Computed values

## Y-Pd-Au-Ag compound YPdAuAg (#119)
r2SCAN+SOC results
DOS near E<sub>F</sub> (about ±0.2 eV): 0.482 states/eV per atom
mean carrier speed at the Fermi energy: 4.849 10⁵ m/s

## Cs3BP2 (C2/c), (110) surface, 13.2 Å film
DFT-PBEsol results
surface energy σ: 0.19 J/m2

## vanadium(III) fluoride (#221), neutral Cu<sub>i</sub>, supercell size: 32 atoms
DFT-PBEsol results
DOS near E<sub>F</sub> (about ±0.4 eV): 0.567 states/eV per atom
spin polarization ratio near the Fermi energy: 99.98 %
net spin magnetic moment per cell: 17 μ_B
largest local magnetic moment (spin contribution): 1.687 μ_B

## Sc-Ag-Zn compound ScAgZn<sub>2</sub> (#216), Pd<sub>Ag</sub>, substituted fraction x = 1/8
DFT-PBEsol results
substitution energy E<sub>sub</sub>: -0.95 eV

## Fe-Co-Ni compound Fe<sub>2</sub>Co<sub>2</sub>Ni (#160), (11-20) slab, 7.4-Å-thick slab
DFT-r2SCAN results
surface energy σ: 2.39 J/m2

## jimboite (Mn<sub>3</sub>B<sub>2</sub>O<sub>6</sub>), F<sub>O</sub> (site 2 of 2), substituted fraction x = 1/24
r2SCAN+rVV10 results
remark: not the ground state
theoretical largest spacing between adjacent energy levels near the Fermi level: 0.838 eV
theoretical gap between the highest occupied and lowest unoccupied levels: 0.711 eV

## Mg-Hf-Au compound Mg<sub>3</sub>HfAu<sub>4</sub> (#123), (110) slab, 4.6-Å-thick slab
DFT-PBEsol results
surface energy σ: 1.14 J/m2

## scandium tungsten fluoride ScWF<sub>6</sub> (#225), Ta<sub>W</sub>, substituted fraction x = 1/4
PET-OMAD-S (machine-learned potential) results
substitution energy E<sub>sub</sub>: -3.17 eV